Computed values

formula	symmetry	functional	result
CsAuBrCl2	I4/mmm, No. 139	r2SCAN+rVV10	quadrupole coupling size (Br) 293 MHz; highest NQR line (Br) 147 MHz; field gradient Vzz (Cl) 26.7 ×10²¹ V/m²; field gradient's asymmetry (Cl) 0.07; quadrupole coupling size (Cl) 52.7 MHz; highest NQR line (Cl) 26.4 MHz
C12H24Br2CaN6O7	C2, No. 5	r2SCAN+rVV10	quadrupole coupling size (Br) 37.2 MHz; highest NQR line (Br) 20.7 MHz
La3InGe2	Immm	r2SCAN meta-GGA	quadrupole coupling size (Ge) 26.7 MHz; highest NQR line (Ge) 4.09 MHz
Sr2MgO2Cl2	I4/mmm, No. 139	r2SCAN meta-GGA	quadrupole coupling size (Mg) 23.2 MHz; highest NQR line (Mg) 6.96 MHz; field gradient Vzz (O) -1.48 ×10²¹ V/m²; field gradient's asymmetry (O) 0.81; quadrupole coupling size (O) 0.916 MHz; highest NQR line (O) 0.250 MHz
Cs2BeSiS4	Fddd, No. 70	r2SCAN+rVV10	quadrupole coupling size (S) 15.5 MHz; highest NQR line (S) 8.14 MHz
C13H9NOS	P2_1, No. 4	r2SCAN+rVV10	quadrupole coupling size (N) 4.51 MHz; highest NQR line (N) 3.44 MHz; field gradient Vzz (S) 17.8 ×10²¹ V/m²; field gradient's asymmetry (S) 0.98; quadrupole coupling size (S) 29.8 MHz; highest NQR line (S) 17.1 MHz
Ba2Pd6GaGe	C2/m, No. 12	r2SCAN meta-GGA	quadrupole coupling size (Ga) 55.3 MHz; highest NQR line (Ga) 27.7 MHz; field gradient Vzz (Ge) -11.3 ×10²¹ V/m²; field gradient's asymmetry (Ge) 0.05; quadrupole coupling size (Ge) 53.4 MHz; highest NQR line (Ge) 8.90 MHz
CaPtSbO6	P-31c, No. 163	r2SCAN meta-GGA	quadrupole coupling size (Sb) 97.5 MHz; highest NQR line (Sb) 29.2 MHz; field gradient Vzz (O) -9.62 ×10²¹ V/m²; field gradient's asymmetry (O) 0.94; quadrupole coupling size (O) 5.96 MHz; highest NQR line (O) 1.59 MHz
LaNiIn	C2/m, No. 12	r2SCAN meta-GGA	quadrupole coupling size (Ni) 39.8 MHz; highest NQR line (Ni) 20.1 MHz; field gradient Vzz (In) -8.99 ×10²¹ V/m²; field gradient's asymmetry (In) 0.94; quadrupole coupling size (In) 168 MHz; highest NQR line (In) 25.9 MHz
CaLa3Co	C2/m, No. 12	r2SCAN meta-GGA	quadrupole coupling size (Co) 105 MHz; highest NQR line (Co) 21.5 MHz
Zr2Ni2Cu	Immm, No. 71	r2SCAN meta-GGA	quadrupole coupling size (Ni) 19.9 MHz; highest NQR line (Ni) 10.2 MHz; field gradient Vzz (Cu) 6.36 ×10²¹ V/m²; field gradient's asymmetry (Cu) 0.82; quadrupole coupling size (Cu) 33.8 MHz; highest NQR line (Cu) 18.7 MHz
Li2BrCl	P3m1, No. 156	r2SCAN meta-GGA	quadrupole coupling size (Cl) 2.00 MHz; highest NQR line (Cl) 1.00 MHz